Simulation summary

Compound	Symmetry	Method	Remark	Energy of mixing ΔE_mix (reference states: Zr₂HfTaC₂N₂ and Mo₂HfTaC₂N₂, both in space group C2/m) [meV per atom]
ZrMoHfTaC2N2	C2/m	optPBE-vdW	doubtful: it includes the strain energy of another functional's geometry	-38.88